First-principles data

Task: estimate the r2SCAN+rVV10 result for one Ne atom in glassy InGaZnO4 (at one cell's bottleneck, in a ring of 2 Ga, 2 In, 1 Zn and 5 O atoms, centred 1.46 Å from the nearest atom of the undisturbed glass, closest contact Ne to O 2.22 Å, at the transition state) (remark: a learned potential made the glass; bonds of the glass change; the top is approximate, as no saddle converged).
Answer: net charge on the Ne atom by Bader partitioning -0.06 e, displacement of the most displaced atom of the amorphous host 1.02 Å and deformation energy of the glass 1.25 eV

Task: estimate the r2SCAN+rVV10 result for one Ne atom in amorphous GeSe2 (at one cell's lowest site, centred 3.58 Å from the nearest atom of the undisturbed glass, closest contact Ne to Se 3.58 Å, at rest) (remark: a learned potential made the glass).
Answer: net charge on the Ne atom by Bader partitioning -0.03 e, displacement of the most displaced atom of the amorphous host 0.02 Å and deformation energy of the glass 0.00 eV